First-principles data

Task: estimate the HSE06+D3(BJ) result for C7Cl9N (#43).
Answer: computed band-gap energy 4.6 eV

Task: estimate the optB88-vdW result for Hf3Co8Au (#160).
Answer: electronic DOS in a window of about ±0.4 eV centered on the Fermi energy 1.348 states/eV per atom, electron spin polarization in an energy window around EF -41.38 % and largest local magnetic moment (spin contribution) 0.951 Bohr magnetons

Task: estimate the HSE06 result for SbScO3 (#160).
Answer: formation energy -2.5 eV atom⁻¹

Task: estimate the PET-OMat-S (machine-learned potential) result for CdSiAs2 (Cm).
Answer: energy relative to the ordered I-42d structure 154.4 meV/atom